crystal  case  theory  remark  result
clean Cu(111) surface  SiH3(NSi2H6) adsorbed on a full inhibitor layer of aniline (bound by aniline → C6H6N* + ½ H2; 5.4 per nm²), A = 1.48 nm² per cell  r2SCAN+rVV10  -  nearest-neighbor distance from the molecule's Si to inhibitor H 3.11 Å; precursor Si height above the top non-hydrogen atom of the undisturbed layer 3.5 Å; net Bader charge of the adsorbed molecule 0.01 e
wurtzite CoO(0001) with 5.7 bridging OH per nm² (a model of native cobalt oxide)  reaction O-H* + Ru(tmm)(CO)3 → O-Ru(CO)3(tmm·H)* (Ru(tmm)(CO)3 = tricarbonyl(trimethylenemethane)ruthenium) at a full inhibitor layer of (dimethylamino)trimethylsilane (bound by SiMe3(NMe2) + H* → SiC3H9* + C2H7N; 2.8 per nm²), surface cell area 1.40 nm², p = 10 Pa  transition-state theory on rev-vdW-DF2//r2SCAN+rVV10  not checked against measurements; from a constrained structure, not a true saddle; the final products' energy is unknown; this method nearly closes the oxide's gap; with estimated vibrations  log10 of the site-normalised net rate (s⁻¹) at 150 °C, parallel reactions not considered -55.1; log10 of the site-normalised net rate (s⁻¹) at 250 °C, parallel reactions not considered -44.7; log10 of the site-normalised net rate (s⁻¹) at 350 °C, parallel reactions not considered -37.6